- triclinic barium pyrovanadate [P-1]: r²SCAN first moment of the normalized barium partial phonon density of states 95 1/cm, first moment of the normalized vanadium partial phonon density of states 415 1/cm, first moment of the normalized oxygen partial phonon density of states 415 1/cm
- Ba3Al2P4 [Pnma]: r²SCAN+rVV10 (remark: without LO-TO splitting) top zone-centre optical mode 438 1/cm
- AgPd2(PO4)2 [Fddd], at 600 K: r²SCAN intragranular κ_lat along the a axis (grain size 100 nm) 2.9 W/(m·K), lattice thermal conductivity along the b axis within a single 100 nm grain 1.5 W/(m·K), κL ∥ c (within one 100 nm grain) 2.0 W/(m·K)
- tetragonal Ca3 Ga2 O6 [I4/mmm], valence-band holes: HSE06 with spin–orbit coupling peak τ-scaled power factor σS²/τ at 300 K under the constraint abs(S) ≥ 100 μV K⁻¹ 5.8 ×10¹⁰ W/(m K² s)